[PBEsol + SOC] Sc4Sn2CN (P-3m1): ωp = 4.2 eV, Fermi velocity vF (rms) = 0.51 ×10⁶ m/s, spin-summed density of states at the Fermi energy = 0.45 per eV per atom, EPC constant λ = 0.26, transport e-ph coupling strength (λtr) = 0.36, phonon energy at 50% of the integrated transport EPC strength λtr = 13 meV
[r2SCAN] NdNi2In (Pmma): ωp = 3.7 eV, Fermi velocity vF (rms) = 0.45 ×10⁶ m/s, spin-summed density of states at the Fermi energy = 0.50 per eV per atom, EPC constant λ = 0.30, transport e-ph coupling strength (λtr) = 0.29, phonon energy at 50% of the integrated transport EPC strength λtr = 13 meV
[r2SCAN] SrMg2Ag (Cmcm): ωp = 4.5 eV, Fermi velocity vF (rms) = 0.62 ×10⁶ m/s, Allen–Dynes logarithmically averaged phonon energy = 13 meV, root-mean-square phonon energy ħω_2 weighted by electron–phonon coupling = 17 meV, product λ⟨ω²⟩ of electron-phonon coupling strength and mean-square phonon energy = 85 meV², phonon energy at which the cumulative electron-phonon coupling λ(ω) reaches half its total = 14 meV
[r2SCAN] CoIn3 (P42/mnm): ωp = 2.3 eV, Fermi velocity vF (rms) = 0.43 ×10⁶ m/s, Allen–Dynes logarithmically averaged phonon energy = 11 meV, root-mean-square phonon energy ħω_2 weighted by electron–phonon coupling = 14 meV, product λ⟨ω²⟩ of electron-phonon coupling strength and mean-square phonon energy = 39 meV², phonon energy at which the cumulative electron-phonon coupling λ(ω) reaches half its total = 11 meV
[r2SCAN] titanium aluminium carbide 312 (P63/mmc): ωp = 3.3 eV, Fermi velocity vF (rms) = 0.42 ×10⁶ m/s, Allen–Dynes logarithmically averaged phonon energy = 37 meV, root-mean-square phonon energy ħω_2 weighted by electron–phonon coupling = 46 meV, product λ⟨ω²⟩ of electron-phonon coupling strength and mean-square phonon energy = 410 meV², phonon energy at which the cumulative electron-phonon coupling λ(ω) reaches half its total = 35 meV
[PBEsol + SOC] SrMgIr2Si (P4/nmm): plasma frequency along the a axis = 2.4 eV, c-axis plasma frequency = 4.2 eV
[r2SCAN] PrPdIn (P-62m): ωp = 3.5 eV, Fermi velocity vF (rms) = 0.31 ×10⁶ m/s, Allen–Dynes logarithmically averaged phonon energy = 9.8 meV, root-mean-square phonon energy ħω_2 weighted by electron–phonon coupling = 11 meV, product λ⟨ω²⟩ of electron-phonon coupling strength and mean-square phonon energy = 140 meV², phonon energy at which the cumulative electron-phonon coupling λ(ω) reaches half its total = 10 meV
[r2SCAN] BaIr2P2 (I4/mmm): ωp = 4.3 eV, Fermi velocity vF (rms) = 0.54 ×10⁶ m/s, Allen–Dynes logarithmically averaged phonon energy = 16 meV, root-mean-square phonon energy ħω_2 weighted by electron–phonon coupling = 23 meV, product λ⟨ω²⟩ of electron-phonon coupling strength and mean-square phonon energy = 310 meV², phonon energy at which the cumulative electron-phonon coupling λ(ω) reaches half its total = 15 meV
[r2SCAN] TiGe (Cmcm): ωp = 2.8 eV, Fermi velocity vF (rms) = 0.33 ×10⁶ m/s, spin-summed density of states at the Fermi energy = 0.46 per eV per atom, EPC constant λ = 0.31, transport e-ph coupling strength (λtr) = 0.30, phonon energy at 50% of the integrated transport EPC strength λtr = 22 meV
[r2SCAN] Ti2AlC (R-3m): plasma frequency along the a axis = 4.3 eV, c-axis plasma frequency = 2.0 eV
[r2SCAN] Tb2Au2In (P4/mbm): ωp = 3.8 eV, Fermi velocity vF (rms) = 0.44 ×10⁶ m/s, spin-summed density of states at the Fermi energy = 0.69 per eV per atom, EPC constant λ = 0.59, transport e-ph coupling strength (λtr) = 0.73, phonon energy at 50% of the integrated transport EPC strength λtr = 6.9 meV
[r2SCAN] BaAl2Si2 (I4/mmm): ωp = 2.9 eV, Fermi velocity vF (rms) = 0.64 ×10⁶ m/s, Allen–Dynes logarithmically averaged phonon energy = 17 meV, root-mean-square phonon energy ħω_2 weighted by electron–phonon coupling = 26 meV, product λ⟨ω²⟩ of electron-phonon coupling strength and mean-square phonon energy = 170 meV², phonon energy at which the cumulative electron-phonon coupling λ(ω) reaches half its total = 21 meV
[r2SCAN] WSi (P4/nmm): plasma frequency along the a axis = 3.4 eV, c-axis plasma frequency = 3.4 eV
[r2SCAN] Zr6N5 (C2/m): ωp = 3.8 eV, Fermi velocity vF (rms) = 0.45 ×10⁶ m/s, spin-summed density of states at the Fermi energy = 0.36 per eV per atom, EPC constant λ = 0.58, transport e-ph coupling strength (λtr) = 0.61, phonon energy at 50% of the integrated transport EPC strength λtr = 27 meV
[PBEsol] Fe2Co3 (I4/mmm): ωp for majority-spin electrons = 5.5 eV, Fermi-level DOS of majority-spin electrons = 0.15 per eV per atom, λ (majority spin) = 0.077, spin-resolved λtr for the majority channel = 0.073, ωp for minority-spin electrons = 2.2 eV, minority-spin electronic density of states N_↓(EF) = 0.50 per eV per atom
[r2SCAN] NbPd6Zn (P4/mmm): ωp = 3.4 eV, Fermi velocity vF (rms) = 0.42 ×10⁶ m/s, Allen–Dynes logarithmically averaged phonon energy = 13 meV, root-mean-square phonon energy ħω_2 weighted by electron–phonon coupling = 16 meV, product λ⟨ω²⟩ of electron-phonon coupling strength and mean-square phonon energy = 48 meV², phonon energy at which the cumulative electron-phonon coupling λ(ω) reaches half its total = 14 meV
[r2SCAN] Ba3GaGe3 (Imm2): plasma frequency along the a axis = 3.8 eV, plasma frequency along the b axis = 2.0 eV, c-axis plasma frequency = 0.82 eV
[PBEsol] L10 MnIr (P4/mmm): plasma frequency per spin channel = 3.7 eV, single-spin density of states at the Fermi energy = 0.19 per eV per atom, electron–phonon coupling constant λ for each spin channel = 0.23, spin-resolved λtr (either spin channel) = 0.23
[r2SCAN] MgAu2Ga (P63/mmc): plasma frequency along the a axis = 7.4 eV, c-axis plasma frequency = 4.3 eV
[r2SCAN] Nb2BN (Cmcm): ωp = 4.8 eV, Fermi velocity vF (rms) = 0.58 ×10⁶ m/s, spin-summed density of states at the Fermi energy = 0.28 per eV per atom, EPC constant λ = 0.58, transport e-ph coupling strength (λtr) = 0.76, phonon energy at 50% of the integrated transport EPC strength λtr = 21 meV
[PBEsol + SOC] LaYPd4Sn2 (P-6m2): plasma frequency along the a axis = 5.2 eV, c-axis plasma frequency = 3.2 eV
[r2SCAN] HoAuAl (Pnma): plasma frequency along the a axis = 2.8 eV, plasma frequency along the b axis = 4.6 eV, c-axis plasma frequency = 3.2 eV
[r2SCAN] ZrTiAs (I4/mmm): ωp = 3.6 eV, Fermi velocity vF (rms) = 0.45 ×10⁶ m/s, Allen–Dynes logarithmically averaged phonon energy = 23 meV, root-mean-square phonon energy ħω_2 weighted by electron–phonon coupling = 27 meV, product λ⟨ω²⟩ of electron-phonon coupling strength and mean-square phonon energy = 150 meV², phonon energy at which the cumulative electron-phonon coupling λ(ω) reaches half its total = 25 meV
[r2SCAN] FeB-type YNi: plasma frequency along the a axis = 3.8 eV, plasma frequency along the b axis = 4.0 eV, c-axis plasma frequency = 2.7 eV